First-principles data

When substitutional Zn complexed with an O interstitial in diamond cubic Si (charge -1, spin 1/2, about Cs symmetry, nucleus: Si with 4 Si at 2.32 to 2.37 Å, 2.32 Å from the atom with the most spin, mean of 2 alike) is calculated with r2SCAN on HSE06 geometries, the net spin on the atom (in its Voronoi cell) is 0.029 electrons.